Simulation summary

## orthorhombic Ga2 Mg3 Pd3 (Cmcm)
optB88-vdW results
mean density of states in a window of roughly ±0.4 eV centred on E_F: 0.345 states/eV per atom

## orthorhombic Al2 Cu3 Y1 (Cmmm), substitutional zirconium impurity at the yttrium site (Zr_Y), 1 of 6 replaced
HSE06 results
mean density of states in a window of roughly ±0.4 eV centred on E_F: 0.319 states/eV per atom

## hexagonal S2 Ta1 Te2 W1 (P6̄m2), substitutional bismuth impurity at the tellurium site (Bi_Te), 1 of 8 replaced
optB88-vdW results
mean density of states in a window of roughly ±0.4 eV centred on E_F: 0.516 states/eV per atom

## monoclinic Ni1 Ru3 W1 (Cm)
r²SCAN results
mean density of states in a window of roughly ±0.4 eV centred on E_F: 0.836 states/eV per atom
ΔE_mix vs. I4/m WNi₄ and I4/m WRu₄: 16.59 meV per atom

## TiNbCN (P-6m2), P substituting for C (next to 5 Nb), 8.33% P
HSE06 results
mean density of states in a window of roughly ±0.4 eV centred on E_F: 0.395 states/eV per atom

## SrZnGa (P63/mmc)
LDA results
mean density of states in a window of roughly ±0.4 eV centred on E_F: 0.633 states/eV per atom

## Ti2AlN (P63/mmc)
r2SCAN+SOC results
mean density of states in a window of roughly ±0.4 eV centred on E_F: 0.424 states/eV per atom

## tetragonal Cr1 Pd6 Sn1 (P4/mmm), neutral chromium-on-tin antisite defect (Cr_Sn), calculated in a cell of 32 atoms
r²SCAN results
mean density of states in a window of roughly ±0.4 eV centred on E_F: 0.984 states/eV per atom
DOS spin polarization near E_F: 42.10 %
total spin magnetic moment of the cell: 16.47 Bohr magnetons
maximum spin magnetic moment on a single atom: 3.602 Bohr magnetons

## orthorhombic Al5 Co6 Ta1 (Cmmm)
GGA-PBEsol results
mean density of states in a window of roughly ±0.4 eV centred on E_F: 0.562 states/eV per atom
DOS spin polarization near E_F: 22.02 %
maximum spin magnetic moment on a single atom: 0.402 Bohr magnetons

## monoclinic Ba3 Si4 Zn4 (C2/m), substitutional cadmium impurity at the zinc site (Cd_Zn) (4-fold site), 1 of 12 replaced
HSE06 results
mean density of states in a window of roughly ±0.4 eV centred on E_F: 0.228 states/eV per atom

## tetragonal Al2 Cu1 Ni1 Ru2 (P4mm)
HISS results
mean density of states in a window of roughly ±0.4 eV centred on E_F: 0.504 states/eV per atom

## hexagonal Ni2 Si3 (P6₃/mmc)
GGA-PBEsol results
mean density of states in a window of roughly ±0.4 eV centred on E_F: 0.283 states/eV per atom